Computed values

[r²SCAN] orthorhombic Fe2TiSi (space group Cmcm): density = 6.89 g/cm3, energy above the convex hull of competing phases = 100 meV atom⁻¹, cohesive energy of the solid = 5.10 eV/atom
[r²SCAN] cubic Mg3VCoNi (space group F-43m): density = 4.31 g/cm3, energy above the convex hull of competing phases = 34 meV atom⁻¹, cohesive energy of the solid = 3.28 eV/atom, DOS at the Fermi level = 0.42 per eV per atom
[r²SCAN] rhombohedral In4Si (space group R-3m): density = 6.19 g/cm3, cohesive energy of the solid = 2.71 eV/atom, DOS at the Fermi level = 0.43 per eV per atom
[r2SCAN+rVV10] trigonal SnGe2O5 (space group P-3): density = 5.73 g/cm3, energy above the convex hull of competing phases = 53 meV atom⁻¹, cohesive energy of the solid = 4.98 eV/atom
[r2SCAN+rVV10] Pd2SnRuTe6 (space group P2/m): density = 8.09 g/cm3, energy above the convex hull of competing phases = 38 meV atom⁻¹, cohesive energy of the solid = 3.75 eV/atom, DOS at the Fermi level = 0.33 per eV per atom
[r²SCAN] Ta2Re2OsIn (space group P-3m1): density = 17.62 g/cm3, cohesive energy of the solid = 7.06 eV/atom, DOS at the Fermi level = 0.683 per eV per atom
[r²SCAN] triclinic Cu3ScO3 (space group P-1): density = 5.22 g/cm3, energy above the convex hull of competing phases = 66 meV atom⁻¹, cohesive energy of the solid = 5.10 eV/atom
[r2SCAN+rVV10] monoclinic GdZrO4 (space group C2/m): density = 6.87 g/cm3, energy above the convex hull of competing phases = 70 meV atom⁻¹, cohesive energy of the solid = 7.05 eV/atom
[r2SCAN+rVV10] Zr3O7 (space group Pc): density = 5.32 g/cm3, energy above the convex hull of competing phases = 63 meV atom⁻¹, cohesive energy of the solid = 7.15 eV/atom
[r2SCAN+rVV10] monoclinic Nb2MoO7 (space group P21/c): density = 5.57 g/cm3, energy above the convex hull of competing phases = 11 meV atom⁻¹, cohesive energy of the solid = 6.64 eV/atom, DOS at the Fermi level = 0.07 per eV per atom
[r²SCAN] AuIn2GaO5 (space group P-3m1): density = 8.21 g/cm3, energy above the convex hull of competing phases = 11 meV atom⁻¹, cohesive energy of the solid = 4.42 eV/atom
[r2SCAN+rVV10] GeIr2O7 (space group Pnna): density = 9.38 g/cm3, energy above the convex hull of competing phases = 81 meV atom⁻¹, cohesive energy of the solid = 5.01 eV/atom, DOS at the Fermi level = 0.18 per eV per atom
[r²SCAN] MnP-type CoP: density = 6.60 g/cm3, energy above the convex hull of competing phases = -18 meV atom⁻¹, cohesive energy of the solid = 4.56 eV/atom, DOS at the Fermi level = 0.31 per eV per atom; vs expt.: density 6.24 g/cm³ (MnP type)
[r2SCAN+U+rVV10] rhombohedral FeSbO3 (space group R-3): density = 5.00 g/cm3
[r2SCAN+rVV10] rutile SnO2 (space group P42/mnm): density = 6.95 g/cm3, cohesive energy of the solid = 5.01 eV/atom; vs expt.: density 6.95 g/cm³ (cassiterite, single crystal), cohesive energy 1381.1 kJ/mol (enthalpy of atomisation at 298.15 K)
[r²SCAN] triclinic CaGeO4 (space group P1): density = 3.37 g/cm3, energy above the convex hull of competing phases = 85 meV atom⁻¹, cohesive energy of the solid = 4.92 eV/atom
[r2SCAN+rVV10] Ga2Te3 (space group Cmcm): density = 5.25 g/cm3, cohesive energy of the solid = 2.96 eV/atom; vs expt.: Ga2Te3 (F-43m): cohesive energy 3.04 eV per atom (heats of formation); Ga2Te3 (sphalerite, F-43m): density 5.75 g/cm³
[r2SCAN+U] monoclinic CuAuCrO5 (space group P21/m): density = 5.83 g/cm3, energy above the convex hull of competing phases = 61 meV atom⁻¹, DOS at the Fermi level = 0.22 per eV per atom
[r²SCAN] tetragonal Cr2Be (space group I4/mcm): density = 5.26 g/cm3, energy above the convex hull of competing phases = 276 meV atom⁻¹, cohesive energy of the solid = 3.45 eV/atom, DOS at the Fermi level = 0.36 per eV per atom
[r²SCAN] orthorhombic ScRuSn2 (space group Pnnm): density = 7.97 g/cm3, energy above the convex hull of competing phases = 31 meV atom⁻¹, cohesive energy of the solid = 4.67 eV/atom, DOS at the Fermi level = 0.47 per eV per atom
[r2SCAN+U] hexagonal CoHf2O5 (space group P63/mmc): density = 9.13 g/cm3, energy above the convex hull of competing phases = 173 meV atom⁻¹
[r2SCAN+U] tetragonal VAs2O4 (space group P42/mbc): density = 4.36 g/cm3, energy above the convex hull of competing phases = 77 meV atom⁻¹
[r²SCAN] Tb6OsO12 (space group R-3): density = 8.54 g/cm3, energy above the convex hull of competing phases = -21 meV atom⁻¹
[r²SCAN] orthorhombic Ca3Y2Sb4 (space group Cmcm): density = 4.72 g/cm3, energy above the convex hull of competing phases = 151 meV atom⁻¹, cohesive energy of the solid = 3.91 eV/atom